Simulation summary

Calculations on orthorhombic silver indium sulfide with a fit to the RPA's screening (on r2SCAN's bands) yield a screening parameter μ of 1.23 Å⁻¹.
Calculations on Li2SnN2 [P-3m1] with a fit to the RPA's screening (on r2SCAN's bands) yield a screening parameter μ of 1.37 Å⁻¹.
Calculations on stibnite Sb2S3 [Pnma] with a fit to the RPA's screening (on r2SCAN's bands) yield a screening parameter μ of 1.24 Å⁻¹.
Calculations on monoclinic CaCdB₂O₅ [Pc, #7] with a fit to the RPA's screening (on r2SCAN's bands) yield a screening parameter μ of 1.44 Å⁻¹.
Calculations on rhombohedral Ca₂AsI [R-3m, #166] with a fit to the RPA's screening (on r2SCAN's bands) yield a screening parameter μ of 1.18 Å⁻¹.
Calculations on monoclinic thallium(III) chloride (TlCl₃) [C2/m, #12] with a fit to the RPA's screening (on r2SCAN's bands) yield a screening parameter μ of 1.23 Å⁻¹.
Calculations on orthorhombic BaAlBO₄ [Pna2₁, #33] with a fit to the RPA's screening (on r2SCAN's bands) yield a screening parameter μ of 1.41 Å⁻¹.
Calculations on trigonal cesium tellurite (Cs₂TeO₃) [P31m, #157] with a fit to the RPA's screening (on r2SCAN's bands) yield a screening parameter μ of 1.28 Å⁻¹.
Calculations on tetragonal lithium beryllium phosphate (LiBePO₄) [I-4, #82] with a fit to the RPA's screening (on r2SCAN's bands) yield a screening parameter μ of 1.45 Å⁻¹.
With a fit to the RPA's screening (on r2SCAN's bands), we obtain for tetragonal CsLiZn₂Br₆ (cesium lithium zinc bromide) [I4/mcm, #140] a screening parameter μ of 1.15 Å⁻¹.
Calculations on tetragonal TlAuS₂ (thallium gold sulfide) [P4/mbm, #127] with a fit to the RPA's screening (on r2SCAN's bands) yield a screening parameter μ of 1.22 Å⁻¹.
Calculations on trigonal bismuth selenoiodide (BiSeI) [P3m1, #156] with a fit to the RPA's screening (on r2SCAN's bands) yield a screening parameter μ of 1.17 Å⁻¹.
Calculations on hexagonal Pb₂HgF₆ (lead mercury fluoride) [P-62m, #189] with a fit to the RPA's screening (on r2SCAN's bands) yield a screening parameter μ of 1.38 Å⁻¹.
Calculations on CuPt-ordered GaAlAs₂ [R3m, #160] with a fit to the RPA's screening (on r2SCAN's bands) yield a screening parameter μ of 1.19 Å⁻¹.
Calculations on trigonal lithium aluminum hydride (LiAlH₄) [P3₁21, #152] with a fit to the RPA's screening (on r2SCAN's bands) yield a screening parameter μ of 1.10 Å⁻¹.
With a fit to the RPA's screening (on r2SCAN's bands), we obtain for KInBr2 [Pnma] a screening parameter μ of 1.13 Å⁻¹.